First-principles data

Within HSE06, EuZnIn (Imm2) (+1.6% biaxial strain in the (001) plane, other dimensions held) is found to have a density of states within about 0.2 eV of the Fermi level of 0.304 states/eV per atom, a spin polarisation near the Fermi level of 31.46 %, a largest spin moment on one atom of 7.044 μB, an energy relative to the unstrained cell of 3.956 meV/atom and a mean in-plane stress, positive in tension of 1.417 GPa.
monoclinic Hf2NbTe6 (C2/m) was studied in rVV10, where its density of states within about 0.2 eV of the Fermi level equals 0.542 states/eV per atom, its shear modulus (Hill average) equals 14.08 GPa, its Young's modulus (Hill average) equals 36.42 GPa and its Poisson's ratio (Hill average) equals 0.293.
Within vdW-DF, tetragonal Sc2PdCu2 (I4/mmm) is found to have a density of states within about 0.2 eV of the Fermi level of 0.471 states/eV per atom.
trigonal Ti3SeTe5 (P3m1) was studied in r²SCAN+D3(BJ), where its density of states within about 0.2 eV of the Fermi level equals 0.410 states/eV per atom.
tetragonal MgMnZn (P4/nmm) was studied in TM, where its density of states within about 0.2 eV of the Fermi level equals 0.601 states/eV per atom.
tetragonal LaRuSn (P4/nmm) was studied in HSE06, where its density of states within about 0.2 eV of the Fermi level equals 0.816 states/eV per atom, its shear modulus (Hill average) equals 34.00 GPa, its Young's modulus (Hill average) equals 88.16 GPa, its elastic constant C11 equals 148.8 GPa, its elastic constant C12 equals 66.49 GPa and its elastic constant C13 equals 35.14 GPa.
tetragonal Ti3AuIn2 (P4/mmm) ((001)-plane biaxial strain: +3%, cell clamped out of plane) was studied in WC, where its density of states within about 0.2 eV of the Fermi level equals 0.991 states/eV per atom.
Within r2SCAN, trigonal Ir3CuAl6 (P3m1) ((0001) plane strained biaxially by -1%) is found to have a density of states within about 0.2 eV of the Fermi level of 0.360 states/eV per atom, an energy relative to the unstrained cell of 2.940 meV/atom and a mean in-plane stress, positive in tension of -3.145 GPa.
Ti4C3O (R-3m) was studied in vdW-DF-C09, where its density of states within about 0.2 eV of the Fermi level equals 0.369 states/eV per atom.
Within r2SCAN, ZrRuMnAl (F-43m) (+0.8% uniaxial strain along [001]) is found to have a density of states within about 0.2 eV of the Fermi level of 0.781 states/eV per atom, a mean Fermi velocity of 2.784 10⁵ m/s, a spin polarisation near the Fermi level of -34.01 % and a largest spin moment on one atom of 3.406 μB.
trigonal ordered SnS0.5Se1.5 (P3m1) was studied in rev-vdW-DF2, where its density of states within about 0.2 eV of the Fermi level equals 0.466 states/eV per atom.
Within PBEsol, orthorhombic Mn3AgAl4 (Pmmm) (lattice parameters set to Mn3CuAl4 values) is found to have a density of states within about 0.2 eV of the Fermi level of 0.828 states/eV per atom, a spin polarisation near the Fermi level of -60.66 % and a largest spin moment on one atom of 1.587 μB.
tetragonal ZrRhAl5 (P4/mmm) ((100) plane strained biaxially by -2.4%) was studied in vdW-DF3-opt2, where its density of states within about 0.2 eV of the Fermi level equals 0.328 states/eV per atom, its energy relative to the unstrained cell equals 17.48 meV/atom and its mean in-plane stress, positive in tension equals -7.035 GPa.
Experimentally, unstrained Fe3Sn (D0_19, P63/mmc) has an ordered moment of 2.27 μB (for Fe, 77 K). Within HISS, Fe3Sn (P63/mmc) (-0.5% uniaxial strain along [1-100]) (remark: doubtful: the cells may be in different spin or electronic states, so their differences needn't come from the stated change) is found to have a density of states within about 0.2 eV of the Fermi level of 0.291 states/eV per atom, a spin polarisation near the Fermi level of -24.50 % and a largest spin moment on one atom of 3.008 μB.
Within PBEsol, trigonal AuNiIn2 (P3m1) is found to have a density of states within about 0.2 eV of the Fermi level of 0.496 states/eV per atom and a mean Fermi velocity of 5.585 10⁵ m/s.
Within r2SCAN, Cu2GePbP4 (I-4) is found to have a density of states within about 0.2 eV of the Fermi level of 0.481 states/eV per atom.